[r²SCAN] Ta2Nb3WC4 [Pm, No. 6]: ΔEf = -0.59 eV atom⁻¹
[r2SCAN+D3(BJ)] HfZrTiTeS5 [P1, No. 1]: theoretical band gap Eg = 0.55 eV